First-principles data

Crystal, System, Theory, Minimum bond distance r_min(Ru–Ru) [angstrom], d_max(Ru–Ru) [angstrom], Ruthenium–oxygen bond distance to the adsorbate [angstrom]
adsorbate-free Ru(0001), "surface Ru atom (bonded to 9 Ru, and to O of the adsorbate; level with the adsorbate-free surface's top heavy atom; one of 2 alike) beside intact adsorbed acetone, adsorbate coverage of 0.99 per nm²", r2SCAN+rVV10, 2.57, 2.78, 2.20